Calculated properties

We ran PBE-D3 on SiMe(iPr)(NMe2)2, 240 °C and found that its E_saddle (oxide) is 0.26 eV, its energy of reaction on the oxide is -0.71 eV and its log10 of the oxide selectivity is 7.95.
We ran r2SCAN+rVV10 on SnGe2O6 [P42/mnm] and found that its density is 6.56 g/cm3, its energy above the convex hull of competing phases is 36 meV per atom and its atomization energy per atom is 5.07 eV per atom.